tetragonal CaFeCoBi₂ [No. 119]; DFT (PBE); total magnetic moment per atom 0.89 μ_B/atom
tetragonal Sr₂HfMnO₆ [No. 123], -3% uniaxial strain parallel to [001]; DFT (PBE) (remark: not the ground state); total magnetic moment per atom 0.30 μ_B/atom
spinel CoRh₂O₄; DFT (PBEsol); total magnetic moment per atom 0.43 μ_B/atom
RuCo3Si4 [R3]; DFT (r2SCAN); total magnetic moment per atom 0.18 μ_B/atom